Simulation summary

[r²SCAN+rVV10] LuO4Y in Cm: magnetic moment per atom = 0.00 μB/atom
[r2SCAN] B4Mo2Ti3W in Amm2: magnetic moment per atom = 0.00 μB/atom
[r2SCAN] AgPRbS3 in P21/c: magnetic moment per atom = 0.00 μB/atom
[r²SCAN+rVV10] magnesium phosphide in P42/nmc: magnetic moment per atom = 0.00 μB/atom